Compound  Symmetry  Method  Direct absorption onset at α = 1 μm⁻¹ [eV]  Computed offset of the absorption onset above the band gap [eV]  Direct absorption onset at α = 10 μm⁻¹ [eV]  Direct contribution to the absorption coefficient at 589 nm [per μm]  Theoretical maximum power conversion efficiency of a 0.5 μm thick solar cell from direct absorption [%]
C16H20O  P-1, No. 2  r2SCAN+rVV10 shifted to the HSE06 gap  5.28  0.02  5.48  0.00  0.0
Li4InTaO6  C2, No. 5  r2SCAN shifted to the HSE06 gap  5.78  0.23  5.92  0.00  0.0
Na3CeY2O6  C2/m, No. 12  r2SCAN+U shifted to the HSE06 gap  3.16  0.09  6.62  0.00  2.7
Sb(SO4)F3  P212121, No. 19  r2SCAN+rVV10 shifted to the HSE06 gap  5.63  0.60  6.68  0.00  0.0
Li3AgCl4  Pmn21, No. 31  r2SCAN shifted to the HSE06 gap  5.32  0.13  6.35  0.00  0.0
C16H24MgN2O8  P-1, No. 2  r2SCAN+rVV10 shifted to the HSE06 gap  4.80  0.08  5.03  0.00  0.0
C2H4K2N8O2  P21/c, No. 14  r2SCAN+rVV10 shifted to the HSE06 gap  5.62  0.17  5.62  0.00  0.0
C28H32NiP2S2  P-1, No. 2  r2SCAN+rVV10 shifted to the HSE06 gap  3.68  0.39  3.74  0.00  0.7
Li4MgGe2S7  Cc, No. 9  r2SCAN shifted to the HSE06 gap  4.01  0.17  4.32  0.00  0.0
C13H13F2IN2  P-1, No. 2  r2SCAN+rVV10 shifted to the HSE06 gap  4.44  0.24  4.59  0.00  0.0
Li6Sn2O7  P-1, No. 2  r2SCAN shifted to the HSE06 gap  4.87  0.23  5.65  0.00  0.0
Sr4Ti3Nb2O15  R-3m, No. 166  r2SCAN shifted to the HSE06 gap  3.60  0.48  3.92  0.00  0.9
CsH2AsO3S  Cm, No. 8  r2SCAN shifted to the HSE06 gap  4.98  0.09  6.60  0.00  0.0
SrHf(AsO4)2  P-3, No. 147  r2SCAN shifted to the HSE06 gap  6.40  0.57  6.90  0.00  0.0
Ba2ZnF6  Cmce, No. 64  r2SCAN shifted to the HSE06 gap  8.37  0.95  8.80  0.00  0.0
NaPb2YBr8  P2/m, No. 10  r2SCAN shifted to the HSE06 gap with spin–orbit coupling  3.59  0.24  3.75  0.00  1.0
ZnFe(O2)F5  Imma, No. 74  r2SCAN+U shifted to the HSE06 gap  4.94  0.34  5.74  0.00  0.0
Li4YOsO6  C2, No. 5  r2SCAN shifted to the HSE06 gap  2.97  0.10  3.11  0.00  3.5
(N2H6)(C2O2N8)  P-1  r2SCAN+rVV10 shifted to the HSE06 gap  4.49  0.10  4.53  0.00  0.0
Na2CdSnBr6  R3, No. 146  r2SCAN+rVV10 shifted to the HSE06 gap  3.39  0.33  3.43  0.00  1.6
Ca2AgCuF8  P-1, No. 2  r2SCAN shifted to the HSE06 gap  3.46  0.37  5.29  0.00  0.9
C30H38N6O4  P-1, No. 2  r2SCAN+rVV10 shifted to the HSE06 gap  3.89  0.09  4.28  0.00  0.1
2H-SiC  -  r2SCAN shifted to the HSE06 gap  5.71  2.55  5.95  0.00  0.0
C14H14CdN4S2  P21/c, No. 14  r2SCAN+rVV10 shifted to the HSE06 gap  4.78  0.11  4.97  0.00  0.0